Within PBEsol, Ga2AlPSb2 (space group I-4m2, no. 119) is found to have a formation energy of -0.2 eV per atom.
NbZrW (space group Imma) was studied in PET-MAD-S 1.6 (machine-learned potential), where its formation energy equals 0.4 eV per atom.
Within evGW0@r²SCAN, SrInGaSnO6 (space group R3, no. 146) (keeping the SrAlInSnO6 lattice) is found to have a theoretical band gap of 3.9 eV.
Within HSEsol+SOC, MgCuGa (space group P-62m) is found to have a theoretical band gap of 0.0 eV.
Within r2SCAN, hexagonal Mn3Ge (ε_[0001] = -2.25%, uniaxial) is found to have a density of states within about 0.2 eV of the Fermi level of 0.691 states/eV per atom, a spin polarisation near the Fermi level of -21.74 %, a largest spin moment on one atom of 3.521 μB, an energy relative to the unstrained cell of 3.859 meV/atom and a uniaxial stress, positive in tension of -4.029 GPa. As measured, unstrained Mn3Ge (D0_19, P63/mmc) has an ordered moment of 2.4 μB (for Mn, 77 K, composition Mn3.4Ge).
GaAlN2 (space group P4/nmm, no. 129) (ε_biax = +1.6% in the (001) plane) was studied in r2SCAN, where its lattice constant a equals 2.968 Å, its lattice constant c equals 8.174 Å, its density equals 5.754 g/cm³, its mean distance to the nearest neighbour equals 2.008 Å, its shortest distance from N to its first shell of neighbours equals 1.975 Å and its longest distance from N to its first shell of neighbours equals 2.117 Å.
CaZr2TeO8 (space group Cmmm, no. 65) was studied in HSEsol, where its lowest optical phonon at the zone centre (negative if imaginary) equals 106.3 cm⁻¹.
Within MACE-MPA-0 (machine-learned potential), BaPdSn2 (space group R-3m, no. 166) (remark: without LO-TO splitting) is found to have a highest zone-center phonon frequency of 138 cm⁻¹.
Zr2InN (space group R-3m, no. 166) was studied in r2SCAN, where its lowest optical phonon at the zone centre (negative if imaginary) equals 89.32 cm⁻¹.
Within r2SCAN, Zr2Se (space group P63/mmc, no. 194) is found to have a density of states within about 0.2 eV of the Fermi level of 0.520 states/eV per atom, a Drude plasma energy (mean over directions) of 1.867 eV, a Drude plasma energy (in the basal plane) of 1.994 eV, a Drude plasma energy (along c) of 1.584 eV, a resistivity times mean free path, ρλ (mean over directions) of 36.39 10⁻¹⁶ Ω m² and a resistivity times mean free path, ρλ (in the basal plane) of 33.67 10⁻¹⁶ Ω m².
Within r2SCAN, Co2Si (space group Fm-3m, no. 225) is found to have a lowest optical phonon at the zone centre (negative if imaginary) of 239.2 cm⁻¹.
Within LDA, Ga5P2As2Sb (space group Imm2, no. 44) is found to have a mean electron effective mass of 0.05 electron masses.
C3Si5 (space group R3m, no. 160) was studied in HSE06, where its formation energy equals 0.1 eV per atom.
Within PBEsol+SOC, MgTiN2 (space group Pmmn, no. 59) (remark: doubtful: it includes the strain energy of another functional's geometry) is found to have a formation energy of -1.2 eV per atom.
CaNb2O6 (space group C2/m) (+0.5% biaxial strain in the (001) plane) was studied in PBEsol, where its lowest optical phonon at the zone centre (negative if imaginary) equals 134.8 cm⁻¹, its mean electronic relative permittivity equals 4.288 and its long-wavelength refractive index (mean over directions) equals 2.071. Experimentally, unstrained CaNb2O6 (fersmite, Pbcn) has a refractive index of 2.07 (single crystal, least principal value).
Mg3Zn2Se5 (space group I-4m2, no. 119) (ε_[110] = +2%, uniaxial) was studied in r2SCAN, where its lowest optical phonon at the zone centre (negative if imaginary) equals 50.77 cm⁻¹, its mean electronic relative permittivity equals 5.003 and its long-wavelength refractive index (mean over directions) equals 2.237.
Within r²SCAN+SOC, LaCoSi (space group P4/nmm, no. 129) is found to have a density of states within about 0.2 eV of the Fermi level of 0.455 states/eV per atom, a largest spin moment on one atom of 0.512 μB and a largest orbital moment on one atom, in size of 0.010 μB.
Within r²SCAN+rVV10, MgMn2Au2Sn (space group Imm2, no. 44) (remark: not the ground state; doubtful: the cell and its end members may not have kept one structure) is found to have an energy of mixing from MgMn4Sn and MgAu4Sn in the F-43m structure of -319.9 meV/atom.
Within HSE06, MgScSi2 (space group P4/mmm) is found to have an elastic constant C13 of 56.02 GPa, an elastic constant C33 of 198.3 GPa, an elastic constant C44 of 35.22 GPa, a Poisson's ratio (Hill average) of 0.308, a longitudinal speed of sound in a polycrystal of 6.597 km/s and a transverse speed of sound in a polycrystal of 3.473 km/s.
Within r2SCAN, LaMoN3 (space group Pmc21, no. 26) (ε_[010] = -0.8%, uniaxial) is found to have a lattice constant a of 3.914 Å, a lattice constant b of 5.709 Å, a lattice constant c of 5.948 Å, a density of 6.918 g/cm³, a mean distance to the nearest neighbour of 1.982 Å and a shortest distance from Mo to its first shell of neighbours of 1.799 Å.
Within PBEsol, Ga7N2P4As (space group R3m, no. 160) is found to have a bulk modulus of 93 GPa.
Pt2SiGe3 (space group P3m1, no. 156) (keeping the Sn2SiGe3 lattice) was studied in r2SCAN (remark: doubtful: a control may not isolate what it is meant to, or may not be quite as described; without LO-TO splitting), where its highest zone-center phonon frequency equals 336 cm⁻¹.
BaMn2Sn2 (space group I4/mmm, no. 139) was studied in PBEsol, where its lattice constant a equals 4.605 Å, its lattice constant c equals 11.50 Å, its density equals 6.601 g/cm³ and its mean distance to the nearest neighbour equals 2.862 Å.
Within SCAN+rVV10, Ba2PdO4 (space group Cmmm, no. 65) is found to have a hole mass (harmonic mean over directions) of 1.153 m_e.